DFT results

| formula | space group | functional | magnesium electric field gradient (Vzz) [×10²¹ V/m²] | asymmetry parameter of the electric field gradient at Mg | Mg NQCC (absolute value) [MHz] | highest NQR transition frequency for Mg [MHz] | iron electric field gradient (Vzz) [×10²¹ V/m²] | asymmetry parameter of the electric field gradient at Fe |
|---|---|---|---|---|---|---|---|---|
| MgFe2Cl8 | C2/m | r2SCAN+U+rVV10 | 0.43 | 0.63 | 2.05 | 0.576 | -5.01 | 0.69 |